DFT results

| compound | system | method | remark | energy of the segregated solute minus that of the solute on a substitutional site in bulk Au [eV] |
|---|---|---|---|---|
| tin solute at the Σ7 CSL symmetric tilt boundary (321)[-111] in fcc gold | one Au atom replaced by solute per 0.95 nm² of GB, 1.4 Å from the boundary plane | DFT (r2SCAN) | this method missed its lab check | -0.40 |